Computed values

According to HSE06 on r2SCAN+rVV10 geometries, ZB ZnO containing 25% lithium and 25% gallium (cation basis) (0 GPa, Zn₂₄Li₁₂Ga₁₂O₄₈ quasirandom supercell, single configuration) (remark: not checked against measurements) has a VBM position with the wurtzite VBM as zero, anion-aligned of -0.17 eV and a shift of the conduction band minimum from its wurtzite-phase value, referenced to the anions of -0.01 eV.
According to HSE06 on r2SCAN+rVV10 geometries, NaCl-type AlN with 8.33% Ga and 8.33% Lu substitution on the cation sublattice (0 GPa, Al₄₀Ga₄Lu₄N₄₈ quasirandom supercell, single configuration) (remark: not checked against measurements) has a VBM position with the wurtzite VBM as zero, anion-aligned of 0.86 eV and a shift of the conduction band minimum from its wurtzite-phase value, referenced to the anions of 0.35 eV.
At the HSE06 on r2SCAN+rVV10 geometries level, ZB GaN containing 25% beryllium and 25% hafnium (cation basis) (0 GPa, Ga₂₄Be₁₂Hf₁₂N₄₈ quasirandom supercell, single configuration) (remark: not checked against measurements) shows a VBM position with the wurtzite VBM as zero, anion-aligned of -0.33 eV and a shift of the conduction band minimum from its wurtzite-phase value, referenced to the anions of -0.52 eV.